Crystal, Space group, System, Functional, Remark, Result
Ba3GeAlSn2, No. 44, -4.5% uniaxial strain along [100], r2SCAN meta-GGA, -, theoretical electronic band gap 0.00 eV
C4H5IN2O, P-1, -4.5% biaxial strain in the (010) plane, r²SCAN+D3(BJ), -, hole conductivity effective mass (directional harmonic mean) 2.929 m_e; E_strain 4.872 meV atom⁻¹; direction-averaged in-plane stress σip (positive for tension) -1.636 GPa
Sc3Pt4Zn2, No. 12, -, HISS+SOC, -, density of states within about 0.2 eV of the Fermi energy 0.313 states/eV per atom
FrCrSe2, No. 166, -, DFT (PBEsol), -, lowest optical-branch frequency at the BZ center (negative for an imaginary mode) 52.48 cm⁻¹
InAlPAs, No. 156, -, r²SCAN+D3(BJ), -, hole conductivity effective mass (directional harmonic mean) 0.244 m_e
Cs2NaTiCl6, Fm-3m, at 3 GPa, r2SCAN meta-GGA, -, spin polarisation in the vicinity of the Fermi level 100 %; largest on-site spin moment 0.865 μB
Ni3In2Bi, P6/mmm, P6/mmm order with 33% unlike pairs, MACE-MPA-0 (machine-learned potential), doubtful: a label or description may not fit the structure that was computed, E − E(P-6m2 ordering) 13.85 meV atom⁻¹
PtNi, No. 59, -, r2SCAN meta-GGA, -, V/N 13.2 Å³ per atom